DFT-LDA run on bilayer of MoSiGeN4 (N-Ge-N-Mo-N-Si-N from the bottom) on MoSiGeN4 (N-Si-N-Mo-N-Ge-N from the bottom) in AbBcBbA AbBcBbA stacking, stacking order: bottom → top, anions: uppercase (remark: not checked against measurements) finished: energy relative to AbBcBbA BcCaCcB stacking = 46.39 meV per unit cell, interlayer spacing between the facing atomic planes = 3.538 Å
r2SCAN+rVV10 run on bilayer of MoSiGeN4 (N-Ge-N-Mo-N-Si-N from the bottom) on WSi2N4 with its upper layer shifted 5/6 of the cell's long diagonal from AbBcBbA AbBcBbA stacking, sites lettered from the bottom, anions in capitals, strained to a common lattice, AbBcBbA BcCaCcB is at 1/3 (remark: not checked against measurements) finished: energy relative to AbBcBbA BcCaCcB stacking = 43.35 meV per unit cell, interlayer spacing between the facing atomic planes = 3.199 Å, electrostatic potential step (vacuum above minus below) = 547.8 mV